hybrid DFT (HSE06) run on La4CoBi2 (Cmmm) finished: calculated band gap = 0.00 eV
DFT (r2SCAN) run on Ge7S2SeTe4 (Cm), Sb substituting for Te (site 4 of 4), 1 in 12 (remark: doubtful: it relaxed to a cell whose proportions differ from the given one's by over 8%) finished: substitution energy = 1.13 eV
DFT-PBEsol run on Ni₂CaSiAs (I4mm, tetragonal) finished: lowest optical phonon at the zone centre (negative if imaginary) = 105.0 cm⁻¹
DFT-PBEsol run on SnFe₂U₂ (P4/mbm, tetragonal), (100) surface, thickness t = 7.2 Å finished: net moment = 0.34 μB per atom
DFT-PBEsol run on ilmenite-type magnesium metagermanate, Te substitutional on Mg, 1 out of 8 finished: substitution energy = 8.49 eV
DFT-PBEsol run on CrNi14Cu (P4/mmm), neutral Ni vacancy (site 1 of 5), 32-atom cell finished: density of states within about 0.4 eV of the Fermi level = 1.554 states/eV per atom, spin polarisation near the Fermi level = -32.75 %, net spin moment of the cell = 13.39 μB, largest spin moment on one atom = 0.863 μB
DFT (r2SCAN) run on MoW₂Ta (F4̄3m, cubic) finished: lattice constant a = 6.380 Å
SOGGA run on Pd₄Yb₃ (R3̄, rhombohedral), Ta substitutional on Yb, 1 out of 12 finished: density of states within about 0.4 eV of the Fermi level = 0.413 states/eV per atom
hybrid DFT (HSE06) run on Rb₂Cs₂OAt₂ (I4/mmm, tetragonal), (100) surface, thickness t = 14.2 Å finished: electron affinity = 1.69 eV
Hartree-Fock run on Pb₄S₃Se (Fmm2, orthorhombic), neutral interstitial Pb, simulation box of 32 atoms finished: calculated widest gap near the Fermi level = 4.622 eV, calculated gap between filled and empty levels = 4.622 eV
DFT-PBEsol run on GaCu₂PdSc₄ (R3̄m, rhombohedral) (remark: without LO-TO splitting) finished: top optical phonon = 239 cm⁻¹
hybrid DFT (HSE06) run on Ni₃CoFe₂ (Cmmm, orthorhombic), (010) surface, thickness t = 5.2 Å finished: work function = 4.46 eV
DFT-PBEsol run on Bi₂ZnO₆ (P3̄1m, trigonal), (112̄0) surface, thickness t = 8.2 Å finished: ionization potential = 7.67 eV
DFT-PBEsol run on AgSrBa₂ (Pnma, orthorhombic), (100) surface, thickness t = 12.7 Å finished: surface energy = 0.50 J/m²
PBEsol+DMFT run on Rh3Zn2Al (Cmmm), (010) surface, 6.3 Å film finished: largest lasting moment of a d shell in the paramagnet = 0.101 μB, largest instantaneous moment of a d shell = 1.102 μB, mass enhancement of the quasiparticles = 1.197
SOGGA run on WLiF₆ (Fm3̄m, cubic) finished: density of states within about 0.4 eV of the Fermi level = 0.977 states/eV per atom